Formula & Space group & Case & Theory & Remark & Result \\
\hline
rhombohedral Sn$_{3}$Te$_{5}$Se & R3 & - & rev-vdW-DF2 & - & density of states within about 0.2 eV of the Fermi level 0.579 states/eV per atom \\
orthorhombic Ti$_{4}$CN$_{3}$ & Pmmm & in the Zr$_{4}$CN$_{3}$ lattice & HSE06 hybrid DFT & - & density of states within about 0.2 eV of the Fermi level 0.405 states/eV per atom \\
monoclinic Ta$_{6}$O & C2/m & +2.4% biaxial strain parallel to (001) & HSE12s+SOC & - & density of states within about 0.2 eV of the Fermi level 0.420 states/eV per atom; energy relative to the unstrained cell 19.77 meV/atom; mean in-plane stress, positive in tension 7.943 GPa \\
orthorhombic Cu$_{2}$SnTe$_{3}$ & Imm2 & at 3 GPa & optB86b-vdW & - & density of states within about 0.2 eV of the Fermi level 0.115 states/eV per atom \\
tetragonal CoPt$_{8}$ & I4/mmm & - & LDA (VWN) & - & density of states within about 0.2 eV of the Fermi level 1.466 states/eV per atom; spin polarisation near the Fermi level -34.95 %; largest spin moment on one atom 2.086 μB \\
tetragonal TaNiRhZn & I-4m2 & - & DFT-LDA & - & density of states within about 0.2 eV of the Fermi level 0.518 states/eV per atom; mean Fermi velocity 1.834 10⁵ m/s \\
La2Ni2Ga & Immm & on the lattice of Y2Ni2Ga & MVS & - & density of states within about 0.2 eV of the Fermi level 0.671 states/eV per atom \\
orthorhombic ordered Ba$_{2}$Zn$_{0.5}$Cd$_{0.5}$ & Cmmm & (001) in-plane biaxial strain of -4.5%, no out-of-plane cell relaxation & HSE06 hybrid DFT & - & density of states within about 0.2 eV of the Fermi level 0.836 states/eV per atom; energy relative to the unstrained cell 22.71 meV/atom; mean in-plane stress, positive in tension -1.907 GPa \\
tetragonal YZrAl & P4/nmm & - & r²SCAN+SOC & - & density of states within about 0.2 eV of the Fermi level 0.930 states/eV per atom \\
trigonal SnTe$_{2}$ & P-3m1 & - & GGA-PBEsol & - & density of states within about 0.2 eV of the Fermi level 0.633 states/eV per atom; mean Fermi velocity 8.560 10⁵ m/s \\
trigonal InAl$_{3}$N$_{3}$P & P3m1 & - & HSE06 hybrid DFT & - & density of states within about 0.2 eV of the Fermi level 0.047 states/eV per atom \\
rhombohedral HfTiOS & R3m & - & GGA-PBEsol & - & density of states within about 0.2 eV of the Fermi level 0.472 states/eV per atom; mean Fermi velocity 3.929 10⁵ m/s; shear modulus (Hill average) 96.80 GPa; Young's modulus (Hill average) 247.6 GPa; elastic constant C11 295.0 GPa; elastic constant C12 116.1 GPa \\
tetragonal CuNbAl$_{2}$ & P4/mmm & in the TiNbAl$_{2}$ lattice & DFT-LDA & - & density of states within about 0.2 eV of the Fermi level 0.309 states/eV per atom; mean Fermi velocity 5.359 10⁵ m/s \\
hexagonal CrAu$_{2}$ & P6$_{3}$/mmc & - & HSE06 hybrid DFT & not the ground state & density of states within about 0.2 eV of the Fermi level 0.311 states/eV per atom; spin polarisation near the Fermi level 17.49 %; largest spin moment on one atom 4.208 μB \\
cubic LaAgZn$_{2}$ & Fm-3m & - & r2SCAN meta-GGA & - & density of states within about 0.2 eV of the Fermi level 0.402 states/eV per atom; mean Fermi velocity 4.902 10⁵ m/s; Drude plasma energy (mean over directions) 3.487 eV; resistivity times mean free path, ρλ (mean over directions) 22.67 10⁻¹⁶ Ω m² \\
hexagonal Ru$_{6}$GeSi$_{2}$ & P-6 & - & HSE06 hybrid DFT & - & density of states within about 0.2 eV of the Fermi level 0.328 states/eV per atom \\
VSi2 & Fddd & - & mBEEF & - & density of states within about 0.2 eV of the Fermi level 0.426 states/eV per atom; energy relative to the P6422 structure 25.02 meV/atom \\
W5Ag & Cmmm & +2% biaxial strain in the (001) plane, other dimensions held & BEEF-vdW & - & density of states within about 0.2 eV of the Fermi level 0.942 states/eV per atom; energy relative to the unstrained cell 22.70 meV/atom; mean in-plane stress, positive in tension 10.49 GPa \\
tetragonal MgYScCo$_{2}$ & I-4m2 & - & r2SCAN meta-GGA & - & density of states within about 0.2 eV of the Fermi level 0.548 states/eV per atom \\
trigonal Ga$_{2}$Al$_{2}$N$_{3}$P & P3m1 & in the In$_{2}$Al$_{2}$N$_{3}$P lattice & r²SCAN+SOC & - & density of states within about 0.2 eV of the Fermi level 0.063 states/eV per atom \\
orthorhombic NbPt$_{2}$ & Immm & -0.8% biaxial strain parallel to (001) & r²SCAN+SOC & - & density of states within about 0.2 eV of the Fermi level 0.507 states/eV per atom; mean Fermi velocity 6.304 10⁵ m/s; energy relative to the unstrained cell 3.130 meV/atom; mean in-plane stress, positive in tension -4.033 GPa \\
W2TaMo3 & P2/m & on the lattice of Ti2TaMo3 & GGA-PBEsol & - & density of states within about 0.2 eV of the Fermi level 0.426 states/eV per atom; Drude plasma energy (mean over directions) 7.312 eV; resistivity times mean free path, ρλ (mean over directions) 8.127 10⁻¹⁶ Ω m² \\
cubic NbCo$_{3}$S$_{4}$ & P-43m & - & DFT-LDA & not the ground state & density of states within about 0.2 eV of the Fermi level 1.143 states/eV per atom; spin polarisation near the Fermi level -45.14 %; largest spin moment on one atom 1.621 μB \\
tetragonal Pt$_{5}$Au & P4/mmm & - & r²SCAN+rVV10 & - & density of states within about 0.2 eV of the Fermi level 1.402 states/eV per atom \\